When substitutional Ni on the Si site in 4H-SiC (P6₃mc, #186) (4H, Si(h) site, q = -1, 3 unpaired e⁻, no phonon–carrier scattering, defect density 1e20 cm⁻³, RTA at 300 K) is calculated with HSE06 (partly with r²SCAN force constants) + T-matrix and Boltzmann transport (remark: the same calculation in r2SCAN missed its lab check on dopants that give free carriers; the defect's scattering is probably a little low; leaves out scattering by the defect's spin or reorientation; from a small supercell, whose images affect the defect strongly), the 50% accumulation frequency of the lattice thermal conductivity is 2.7 THz and the cutoff phonon mean free path for 50% accumulation of κ_lat is 1400 nm.
When a free-standing (001) slab of antipolar orthorhombic (Pbca) ZrO₂ with 5 cation layers (Miller indices referred to a 10.1 × 5.3 × 5.1 Å cell, clean surface) is calculated with one-shot HSE06 on r²SCAN+rVV10 orbitals and geometries (remark: not checked against measurements), the surface energy γ (mean of both faces) is 1.67 J/m², the E_rel (reference: bulk monoclinic P21/c) is 608.1 meV per cation and the energy of the parent bulk crystal relative to the bulk monoclinic (P21/c) phase is 54.5 meV per cation.